PBE0-D3(BJ)//ωB97X-D3(BJ) run on the gas-phase dissociative electron attachment e⁻ + CF3CHO → CF3⁻ + HCO, parent molecule: trifluoroacetaldehyde (remark: not checked against measurements) finished: 0 K thermochemical threshold energy = 1.88 eV
r2SCAN-D4//ωB97X-D3(BJ) run on gaseous GaMe2(NHtBu), name: (tert-butylamido)dimethylgallium (remark: not checked against measurements) finished: adiabatic ionization energy = 7.42 eV
DFT (r2SCAN) run on elemental silicon (Si), complex formed by interstitial C and interstitial H, charge 0, C1 symmetry, local vibrational mode: the 7th highest of 7, mostly of atoms other than the defect's H and C finished: mode KE fraction on one Si (1.83 Å from defect C) = 0.18, mode KE fraction on one Si (1.89 Å from defect C) = 0.13, mode KE fraction on one Si (1.91 Å from defect C) = 0.12, mode kinetic energy fraction on the top contributor of 3 nearby Si atoms = 0.11, squared amplitude of the normalised mass-weighted eigenvector on a nearby Si atom (2nd largest value among 3 such atoms) = 0.08, mode kinetic energy fraction on the 3rd-largest contributor of 3 nearby Si atoms = 0.06
r2SCAN-D4/SMD//B3LYP-D4 run on aqueous oxidation of the Si-Si bond of Si(OSiH3)(SiH3)2-SiH3 (a cluster model of silicon under its native oxide) by HO2⁻, 3 further explicit waters, etchant at 1 mol/L, an alternative to the lowest path found, multistep oxidation (remark: this method missed its lab check) finished: Gibbs energy of activation at 25 °C taken as the largest increase from the reactants or any preceding minimum = 29.2 kJ mol⁻¹
DFT (r2SCAN) run on a-InGaZnO4 at a low density of 5.53 g/cm³, O atom (bonded to 1 Ga and 2 Zn; 2.73 Å from the defect) at an O vacancy holding two H (charge 0; as two H on metals; the missing O was bonded to 1 Ga and 2 Zn; nearest metals Zn at 1.7 Å, Ga at 2.2 Å, Zn at 2.6 Å, Zn at 3.3 Å and Ga at 3.7 Å) (remark: such values missed their lab check; a learned potential made the glass; includes a lasting rearrangement of the glass) finished: oxygen-17 quadrupolar coupling C_Q = 4.60 MHz, asymmetry parameter of the nuclear quadrupole interaction = 0.29
DFT (r2SCAN) run on amorphous In-Zn mixed oxide with a molar In-to-Zn ratio of 1:2, In atom (bonded to 5 O; 3.92 Å from the defect) at an O vacancy (charge 0; the missing O was bonded to 1 In and 3 Zn; nearest metals In at 1.9 Å, Zn at 2.0 Å, Zn at 2.5 Å, Zn at 2.6 Å and Zn at 3.3 Å) (remark: such values missed their lab check, which had only other elements; a learned potential made the glass; the structure isn't a minimum in HSE06; includes a lasting rearrangement of the glass; the sign means little, as η is near 1) finished: ¹¹⁵In NMR quadrupolar coupling parameter C_Q = 170 MHz, asymmetry parameter of the nuclear quadrupole interaction = 0.99
PBEsol + Boltzmann transport with a constant mean free path run on HfCuSi (space group No. 62), r2SCAN structure, axes b < a < c (remark: the same calculation in r2SCAN missed its lab check) finished: effective carrier density derived from the magnitude of the averaged Hall coefficient at 295 K = 2.34 ×10²² cm⁻³, μ_Hall/ℓ (T = 295 K, MFP ℓ in nm) = 1.45 cm2/V·s
transition-state theory on optB88-vdW//r2SCAN+rVV10 run on amorphous SiO2 with 4.1 OH per nm², (tert-butyl)phosphine adsorbed, 1.45 nm² cell (remark: not checked against measurements; one patch of a glass that a learned potential made; the slab has a lower form) finished: Arrhenius activation energy of molecular desorption at 250 °C = 0.91 eV, log10 of the rate coefficient for molecular desorption in s⁻¹ at 150 °C = 5.8, log10 of the rate coefficient for molecular desorption in s⁻¹ at 250 °C = 7.9, log10 of the rate coefficient for molecular desorption in s⁻¹ at 350 °C = 9.3, log10 of the rate coefficient for molecular desorption in s⁻¹ at 450 °C = 10.3
transition-state theory on ωB97M(2)//PBE0-D3(BJ) run on gas-phase reaction Mo(OMe)6 → MoH(OMe)5 + HCHO (remark: not checked against measurements) finished: log10 k∞ (s⁻¹) at 200 °C = -10.5, log10 k∞ (s⁻¹) at 300 °C = -6.3, log10 k∞ (s⁻¹) at 400 °C = -3.4
r2SCAN molecular dynamics run on aluminum(III) oxide (Al2O3), O PKA, corundum structure, bonded to 4 Al, 190-atom cell at 0 K, kicked about 3° off [10-10], 39° from pointing at a bonded neighbour, on a line that passes 0.2 Å from the O atom 2.9 Å ahead (remark: this method missed its lab check in oxides; from the kinematics of one head-on collision with a free atom) finished: minimum hydrogen ion kinetic energy to reach the recoil threshold for any stable defect = 241 eV, minimum helium ion kinetic energy to reach the recoil threshold for any stable defect = 84.0 eV, minimum boron ion kinetic energy to reach the recoil threshold for any stable defect = 55.9 eV, minimum fluorine ion kinetic energy to reach the recoil threshold for any stable defect = 54.2 eV, minimum argon ion kinetic energy to reach the recoil threshold for any stable defect = 65.9 eV, minimum arsenic ion kinetic energy to reach the recoil threshold for any stable defect = 92.8 eV
a collision-limit estimate on PBE0-D3(BJ) run on gas-phase reaction ZnI → Zn + I (remark: not checked against measurements) finished: log10 of the upper-bound first-order rate constant (s⁻¹) in the high-pressure limit at 200 °C = 1.0, log10 of the upper-bound first-order rate constant (s⁻¹) in the high-pressure limit at 300 °C = 3.2, log10 of the upper-bound first-order rate constant (s⁻¹) in the high-pressure limit at 400 °C = 4.8
harmonic transition-state theory on rev-vdW-DF2 run on cyclo[C(C(C)(CH3))CHCHC(CH3)CHCH]_ad + O_ad → cyclo[C(C(C)(CH3))CHCHC(CH2)CHCH]_ad + OH_ad on the (0001) surface of Ru (remark: this method missed its lab check on barriers) finished: log10 k_fwd (s⁻¹ per site, unit coverages) at 200 °C = -3.0, log10 k_fwd (s⁻¹ per site, unit coverages) at 300 °C = -0.2, log10 k_fwd (s⁻¹ per site, unit coverages) at 400 °C = 1.7, log₁₀(k_−1/s⁻¹), reverse step, per site with θ = 1 for each reacting adsorbate, T = 300 °C = 3.2
PBE0-D3(BJ)/SMD//B3LYP-D4 with no outer waters run on the aqueous conversion of [Mg(C3H2O4)(H2O)4] (octahedral, singlet, ligand bound by 2 carboxyl O) to [Mg(C3H2O4)(H2O)3] (trigonal bipyramidal, singlet, ligand bound by 2 carboxyl O), balanced by liquid water; ligand, in any protonation state: malonate (remark: not checked against measurements) finished: ΔG⦵ at 25 °C = 6.7 kJ mol⁻¹
optB88-vdW//r2SCAN+rVV10 run on amorphous Si2N2O with surface coverages of 1.7 nm⁻² for NH2, 3.4 nm⁻² for OH and 3.4 nm⁻² for NH, reaction N-H* + MoOCl4 → N-MoOCl3* + HCl, 1.18 nm² cell (remark: not checked against measurements; its edge-sharing tetrahedra may be unusually reactive; one patch of a glass that a learned potential made; other bonds change too; the slab has a lower form) finished: reaction energy with the products still adsorbed, referenced to the separated reactants = -0.51 eV, reaction energy from the separated reactants to the separated products = -0.19 eV, reaction energy for desorption of the gaseous product = 0.32 eV
B2GP-PLYP-D3(BJ)//ωB97X-D3(BJ) run on dissociative attachment process e + OsOCl → Cl + OsO⁻ in the gas phase (remark: not checked against measurements) finished: 0 K thermochemical threshold energy = 2.66 eV
B3LYP-D4/C-PCM run on second transition state in the aqueous cleavage of the Si-O bond of Si(OH)2-O in the ring Si(OH)2O(SiH2O)2 (a cluster model of strained SiO2) by HF, 3 further explicit waters, etchant at 1 mol/L, associative path; at this point: Si-O breaks and H transfer finished: distance between the central Si and the leaving O = 1.937 angstrom, imaginary frequency magnitude = 598 cm-1
PBEsol ΔSCF on r2SCAN+rVV10 geometries run on distorted cubic TaN(100) without adsorbates, surface Ta atom (bonded to 5 N, and to O of the adsorbate; 0.3 Å below the adsorbate-free surface's top heavy atom; one of 2 alike) beside intact adsorbed MoO2Cl2, coverage 0.65 per nm² (remark: its lab check passed, but had no case like this; the thin slab distorts; the surface is metastable, as it has a lower form; the slab is probably too thin, so it may be 0.4 eV off) finished: ΔEB(Ta 4f7/2) relative to the substrate line = 0.12 eV
LDA on r2SCAN+rVV10 geometries run on polar tetragonal (P4mm) PbTiO3(001) slab between the (001) faces of two short-circuited platinum electrodes, 9 cation planes thick, ending in PbO, fcc Pt strained to fit the film, abrupt single-domain model (remark: the same calculation in HSE06 missed its lab check; the film is so thin that its interfaces distort its middle) finished: φBn at the interface where P points from the electrode into the film = 1.00 eV, Φn (P pointing toward the interface) = 0.73 eV, Schottky barrier for holes ΦBp (P away from the contact) = 0.62 eV, p-type SBH (polarization into the interface) = 0.89 eV
HSE06 on r2SCAN+rVV10 geometries run on tetragonal (P42/nmc) Hf0.25Zr0.75O2 with uncompensated O vacancies on 3.12% of the O sites, stress-free, one quasi-random Zr24Hf8O62 cell (remark: the same calculation in r2SCAN+rVV10 missed its lab check) finished: energy relative to the polar orthorhombic Pca2_1 phase = 33.8 meV per formula unit
CCSD(T)//ωB97X-D3(BJ) run on gas-phase dissociative ionization e⁻ + nBuOH → nPr + CH2OH⁺ + 2 e⁻, parent molecule: 1-butanol finished: 0 K thermochemical threshold energy = 11.15 eV
RPBE//r2SCAN+rVV10 run on α-AlF3(01-12) at its fivefold site, reaction Al* + 3 F* + NH3(g) → Al vacancy + AlF3(NH3)(g) at a top Al atom (originally bonded to 5 F), 1.92 nm² cell (remark: not checked against measurements) finished: overall reaction energy per removed atom = 1.74 eV
harmonic transition-state theory on RPBE//rev-vdW-DF2 run on elementary step Ti(NH2)F* → TiF* + NH2* on TiN(100) with mixed N/Ti termination (remark: the saddle is mainly another motion than the bond's breaking) finished: log10 of the rate constant of the forward reaction in s⁻¹ at 200 °C = -3.7, log10 of the rate constant of the forward reaction in s⁻¹ at 300 °C = -0.7, log10 of the rate constant of the forward reaction in s⁻¹ at 400 °C = 1.5, log₁₀(k_−1/s⁻¹), reverse step, per site with θ = 1 for each reacting adsorbate, T = 300 °C = 12.2
hybrid DFT (HSE06) run on near-interfacial V_O defect with one N atom added, a-HfO2 on a-InGa3Zn2O8, 2.0 Å into the amorphous HfO2 from interface 1 (remark: one site in one model) finished: M_tot (spin) for charge state 0 = 1 Bohr magnetons, distance from the N atom to its nearest bonded neighbor, Zn, in the 0 charge state = 2.055 angstrom, IAO partial charge on N (charge state 0) = -0.82 e, maximum Hirshfeld spin moment on a single atom (N), charge state 0 = 0.62 Bohr magnetons
r2SCAN on r2SCAN+rVV10 geometries run on clean NiAl(110), surface Ni atom (bonded to 6 Al and 4 Ni, and to Si of the adsorbate; 0.1 Å below the adsorbate-free surface's top heavy atom) beside reacted SiCl4 (split into Cl3Si (on Al and Ni) and Cl (on Al and Ni)), coverage 1.08 per nm² (remark: other products may be lower) finished: ground-state Bader charge of Ni = -1.90 e, Bader charge on core-ionised Ni, counting the hole's positive charge = -1.09 e
HSE06 on r2SCAN geometries run on a-In–Ga–Zn–O with cation ratio In:Ga:Zn = 2:1:1, O atom (bonded to 1 Ga and 3 Zn; 3.82 Å from the defect) at an O vacancy holding two H (charge +2; as one H on metal and a hydroxyl; the missing O was bonded to 1 In, 1 Ga and 1 Zn; nearest metals Ga at 1.8 Å, Zn at 2.1 Å, In at 2.1 Å, Ga at 3.0 Å and Zn at 3.6 Å) (remark: such values missed their lab check; a learned potential made the glass; includes a lasting rearrangement of the glass) finished: oxygen-17 quadrupolar coupling C_Q = 3.55 MHz
RPBE//rev-vdW-DF2 run on Cu(CF3C(O)CC(CF3)O)* → Cu* + CF3C(O)CC(CF3)O* over the Al-terminated θ-CuAl2 (001) surface (remark: this method puts whole depositions too far uphill; the surface itself rearranges) finished: ΔE_rxn (species adsorbed separately) = -0.19 eV
binary-encounter-Bethe (BEB) theory on Hartree-Fock orbitals with an ωB97M-V threshold run on gaseous CuH(acac), name: (acetylacetonato)hydridocopper (remark: not checked against measurements; Hartree-Fock's electronic state may differ from DFT's) finished: Maxwellian electron-impact ionization rate coefficient at Te = 2 eV = 3.7e-16 m³/s, Maxwellian electron-impact ionization rate coefficient at Te = 3 eV = 2.8e-15 m³/s, Maxwellian electron-impact ionization rate coefficient at Te = 5 eV = 1.8e-14 m³/s, Maxwellian electron-impact ionization rate coefficient at Te = 10 eV = 9.7e-14 m³/s
r2SCAN-D4//PBE0-D3(BJ) run on the gas-phase reaction WOCl4 → WOCl3 + Cl finished: bond dissociation enthalpy at 298 K = 306.3 kJ mol⁻¹
LDA on r2SCAN+rVV10 geometries run on vacuum-separated ZrO2 (101) slab containing 8 cation planes and constructed from the non-centrosymmetric orthorhombic structure (space group Pca2_1), polar axis c, at -1.5% biaxial strain, with 1 × (OH⁻ added on the positive face and H⁺ added on the negative face) per 36 Å² cell (remark: not checked against measurements; sensitive to the arrangement of H) finished: E_vac at the face with positive polarisation charge referenced to E_vac at the face with negative polarisation charge = -0.08 eV
r2SCAN+rVV10 run on wurtzite Al0.67Sc0.33N doped with 8.33% Ga on the cation sites, (0001) film at -3% biaxial strain, one quasi-random Al28Sc16Ga4N48 cell, uniform polarization reversal through the layered hexagonal structure (remark: this method missed its lab check; real films switch at far lower fields) finished: intrinsic switching field from the maximum slope of the energy path, forward = 36.4 MV/cm, intrinsic Ec from the steepest slope of the path (backward) = 36.7 MV/cm
DFT (r2SCAN) run on Hf3As2 (space group Pnma), r2SCAN structure, axes b < c < a finished: ρ₀λ product along a (constant mean free path approximation) = 33.9 ×10⁻¹⁶ Ω m², b-axis ρ₀λ figure of merit in the constant-mean-free-path approximation = 37.2 ×10⁻¹⁶ Ω m², product of bulk resistivity and electron mean free path for current along c, with constant mean free path = 28.3 ×10⁻¹⁶ Ω m², ρ·λ (constant-MFP model, with ρ taken as 3/Tr σ) = 32.7 ×10⁻¹⁶ Ω m²
DFT (LDA) run on wurtzite AlN doped with 33.3% Y on the cation sites, (0001) film at +1% biaxial strain, one quasi-random Al32Y16N48 cell (remark: not checked against measurements) finished: unit-cell parameter a = 3.358 angstrom, c = 5.048 angstrom